First-principles data

Compound  Theory  Remark  Thermochemical threshold energy at 0 K [eV]
SeOF2⁺ formation from gas-phase SeO2F2 (e⁻ + SeO2F2 → SeOF2⁺ + O + 2e⁻)  B2GP-PLYP-D3(BJ)//ωB97X-D3(BJ)  not checked against measurements  14.01
polar dissociation of an isolated YOCl molecule to YO⁺ and Cl⁻ by electron impact  r²SCAN-D4//ωB97X-D3(BJ)  not checked against measurements  7.24